* reaction of surface-bound NH$_{3}$ with one fluorine adatom that leaves NH$_{2}$ and HF adsorbed on the Mo/N-terminated (001) face of beta-phase Mo$_{2}$N: optB88-vdW//rev-vdW-DF2 (remark: the same calculation in rev-vdW-DF2 missed its lab check; the program warned about an electronic state; a lower minimum lies just before the saddle) energy barrier measured from the isolated adsorbed reactants 1.30 eV
* non-crystalline In–Ga–Zn oxide with [In]:[Ga]:[Zn] = 3:1:1, In atom (bonded to 6 O; 3.77 Å from the defect) at an O vacancy (charge +2; the missing O was bonded to 2 In and 2 Zn; nearest metals In at 2.2 Å, In at 2.3 Å, Zn at 2.4 Å, Zn at 2.8 Å and Zn at 3.0 Å): HSE06 on r2SCAN geometries (remark: such values missed their lab check, which had only other elements; a learned potential made the glass) ¹¹⁵In nuclear quadrupole coupling constant (C_Q) -258 MHz
* V_O near an interface of HfO$_{2}$/SiO$_{2}$/Si(001), 1.1 Å into the amorphous HfO2 from interface 2, the first interface of SiO2 with HfO2, total charge 0, reaction: the O vacancy + H2 → 2 H on its cations: r2SCAN+rVV10 (remark: one path at one site in one model; the start was held apart, and is no minimum; the H2 is bound to the site; a doubtful saddle; no saddle lies above both ends; not checked against measurements) forward barrier height 0.00 eV
* the aqueous oxidation of the Ge-H bond of Ge(OH)3-H by peracetic acid, 3 further explicit waters, etchant at 1 mol/L, multistep oxidation: PBE0-D3(BJ)/SMD//B3LYP-D4 (remark: this method missed its lab check) ΔG$_{RC}$ relative to isolated reactants (T = 25 °C) 15.9 kJ mol⁻¹, Gibbs free energy of the first transition state (Ge-O bond formation and 2 H transfers) relative to the separated reactants at 25 °C 59.6 kJ mol⁻¹, G$_{rel}$ of the intermediate (adduct, 25 °C, separated reactants as reference) 42.4 kJ mol⁻¹, relative Gibbs energy of TS2 at 25 °C (forming H–O, breaking Ge–H and O–O, separated reactants = 0) 109.1 kJ mol⁻¹, Gibbs free energy change from the separated reactants to the product complex at 25 °C -364.3 kJ mol⁻¹